Calculated properties

Formula & Space group & Case & Functional & Remark & Result & experimental value \\
\hline
HfTiN2 & R-3m & (10-14) surface, ending in HfTiN2 over HfTiN2 & DFT (r2SCAN) & - & outer atoms move out from slab middle (N) 0.05 Å; outer atoms move out from slab middle (Hf) -0.06 Å; outer atoms move out from slab middle (Ti) -0.17 Å & - \\
SrMg$_2$Sb$_2$(10-11) slab & P-3m1 & Mg termination above Sb & r2SCAN+rVV10 & - & outer atoms move out from slab middle (Mg) -0.39 Å & - \\
pyroxene CaZnGe$_2$O$_6$(010) slab & - & 2 O termination above Ca & DFT (r2SCAN) & - & surface energy 0.8 J/m² & - \\
Cd$_2$GeAs$_4$(101) slab & Pnma & 2 Cd termination above As, from the bulk band edges & DFT (r2SCAN) & - & ionization potential 4.5 eV & - \\
Hf$_4$CuP(100) slab & P4/mcc & half a plane of Cu termination above Hf & DFT (r2SCAN) & - & surface energy 2.2 J/m² & - \\
CdZnTe2 & I-42d & (101) surface, ending in half a plane of Te over Zn & r2SCAN+rVV10 & - & outer atoms move out from slab middle (Te) 0.19 Å & - \\
As$_2$Te$_{1.111}$Se$_{1.889}$ & C2/m & random alloy & hybrid DFT (HSE06) & - & gaps to the conduction edge at other points (near k = (0.62, 0, −0.49)) 0.95 eV; gaps to the conduction edge at other points (near k = (0.03, 0, 0.31)) 0.97 eV; gaps to the conduction edge at other points (near k = (0.26, 0, −0.47)) 0.99 eV; gaps to the conduction edge at other points (zone-boundary point k = (1, 0, 0)) 1.13 eV & - \\
Y2SiO5 & P21/c & Y vacancy, site 4e at 0.03 0.13 0.23, in the growth that favours it most & r2SCAN with HSE06 band edges & - & formation energy with Fermi level at valence band top (charge +2) 3.34 eV; formation energy with Fermi level at valence band top (charge +1) 4.28 eV; formation energy with Fermi level at valence band top (charge 0) 5.34 eV; formation energy with Fermi level at valence band top (charge -2) 8.31 eV; formation energy with Fermi level at valence band top (charge -3) 10.48 eV & - \\
Ca$_2$TiO$_4$ & Pnma & Li$_{\mathrm{Ca}}$, Wyckoff position 4a at (0, 0, 0), chemical potentials most favourable to the defect & r2SCAN with HSE06 band edges & further charges may be stable & formation energy with Fermi level at valence band top (charge +1) 2.59 eV; formation energy with Fermi level at valence band top (charge 0) 2.11 eV; formation energy with Fermi level at valence band top (charge -1) 3.56 eV & - \\
zinc-blende AlSb & - & Sb$_{\mathrm{i}}$ & hybrid DFT (HSE06) & - & emission width at 300 K (hole capture at charge -1) 0.21 eV & - \\
Ba2AsSe3Br & Pnma & N on Se's site, site 8d at 0.21 0.0 0.42, in the growth that favours it most & r2SCAN+rVV10 with HSE06 band edges & - & formation energy with Fermi level in mid gap 3.08 eV & - \\
SrCa$_3$Mg$_8$(01-12) slab & R3m & 6 Mg termination above SrCa & DFT (r2SCAN) & - & work function 3.8 eV & - \\
CaZnO$_2$ & Pna2$_1$ & Li$_{\mathrm{Zn}}$ & r2SCAN with HSE06 band edges & - & unpaired electrons (charge +1) 0.00; unpaired electrons (charge 0) 1; unpaired electrons (charge -1) 0.00 & - \\
SiO$_2$(001) slab & P2$_1$/c & O termination above SiO, from the bulk band edges & DFT (r2SCAN) & - & electron affinity 1.3 eV & SiO2 (phase not stated): electron affinity 0.9 eV \\
cubic Y$_2$O$_3$ & - & P$_{\mathrm{O}}$, at the chemical potential limit most favorable to the defect & r2SCAN with HSE06 band edges & further charges may be stable & formation energy with Fermi level at valence band top (charge +3) -4.67 eV; formation energy with Fermi level at valence band top (charge +2) -1.91 eV; formation energy with Fermi level at valence band top (charge +1) 0.02 eV; formation energy with Fermi level at valence band top (charge 0) 3.61 eV; formation energy with Fermi level at valence band top (charge -1) 6.84 eV & - \\
Sc$_3$VO$_6$(10-11) slab & R-3 & half a plane of V termination above O & r2SCAN+U & - & tensile surface stress averaged over directions 0.5 N/m & - \\
Mg$_2$SnGeN$_4$ & Pmn2$_1$ & self-trapped electron & DFT (r2SCAN) & no self-trapped carrier was found & trapping energy 0.00 eV & - \\
Cd8Te7Se & F-43m & Te on Cd's site, site 16e at 0.62 0.62 0.62 & hybrid DFT (HSE06) & further charges may be stable & zero phonon line (electron capture at charge +1) 1.15 eV; relaxation energy (electron capture at charge +1) 0.54 eV; mean phonon energy (electron capture at charge +1) 13 meV; classical barrier to nonradiative capture (electron capture at charge +1) 0.17 eV; emission peak if radiative (electron capture at charge +1) 0.61 eV; emission width at 300 K (electron capture at charge +1) 0.40 eV & - \\
GdH2Cl & R-3m & - & hybrid DFT (HSE06) & - & computed layer band gap 2.55 eV & - \\
beta-HfMo$_2$O$_8$ & - & Mo$_{\mathrm{Hf}}$ & r2SCAN with HSE06 band edges & further charges may be stable & unpaired electrons (charge +2) 0.00; unpaired electrons (charge +1) 1; unpaired electrons (charge 0) 2 & - \\
Ba3Bi2Te2S4 & R-3m & (0001) surface, ending in Te over Bi & r2SCAN+rVV10 & - & outer atoms move out from slab middle (Te) 0.00 Å & - \\
monoclinic ZrO$_2$ & P2$_1$/c & (Sc$_{\mathrm{Zr}}$–Nb$_{\mathrm{Zr}}$) defect complex & hybrid DFT (HSE06) & the host may rearrange around Sc_Zr(+1) & binding energy (positive if they attract) (Fermi level at the host's own trapped hole's level) -0.06 eV & - \\
Na$_4$Fe$_2$O$_5$(001) slab & P2$_1$/c & 2 Na termination above 2 O & r2SCAN+U & - & surface energy 0.6 J/m² & - \\
Mn6Ga2C & P4/mmm & (101) surface, ending in half a plane of Mn over MnGa & DFT (r2SCAN) & - & work function 3.9 eV & - \\
CaAlO(BO3) & Ccc2 & interstitial H & hybrid DFT (HSE06) & - & transition level above valence band (+1/-1) 4.48 eV; transition level below conduction band (+1/-1) 2.10 eV & - \\
MgSO4 & Pnma & Mg vacancy & r2SCAN with HSE06 band edges & - & transition level above valence band (-1/-2) 2.73 eV; transition level below conduction band (-1/-2) 5.11 eV & - \\
C$_{30}$H$_{28}$CuN$_8$O$_6$S$_2$(010) slab & P-1 & 2 H termination above 2 C, from the bulk band edges & hybrid DFT (HSE06) & - & electron affinity 3.8 eV & - \\
AlWO4 & C2/m & N on O's site, site 4i at 0.39 0 0.22 & hybrid DFT (HSE06) & - & transition level above valence band (+1/0) 1.22 eV; transition level below conduction band (+1/0) 1.12 eV; transition level above valence band (0/-1) 1.37 eV; transition level below conduction band (0/-1) 0.97 eV & - \\
beta-Bi$_2$Ti$_4$O$_{11}$(110) slab & - & Bi termination above O & DFT (r2SCAN) & - & surface energy 0.7 J/m² & - \\
CdGaPS & R3m & Li on Cd's site & r2SCAN with HSE06 band edges & further charges may be stable & transition level above valence band (0/-1) 0.39 eV; transition level below conduction band (0/-1) 1.74 eV & - \\
BaSi4O9 & P-6c2 & Si vacancy, site 6k at 0.45 0.03 0.25 & hybrid DFT (HSE06) & - & transition level above valence band (-2/-4) 3.58 eV; transition level below conduction band (-2/-4) 2.61 eV & - \\
AlSiP3 & Pnma & Se on P's site, site 4c at 0.11 0.25 0.09 & r2SCAN with HSE06 band edges & - & transition level above valence band (+1/0) 0.86 eV; transition level below conduction band (+1/0) 0.01 eV & - \\